Crystal, Space group, Method, Incompressibility [GPa]
Sc₃Pd₂Al₃Si, "P6̄2m, no. 189", PET-MAD-S 1.6 (machine-learned potential), 98
Y3AlSe2, Immm, PET-MAD-S 1.6 (machine-learned potential), 64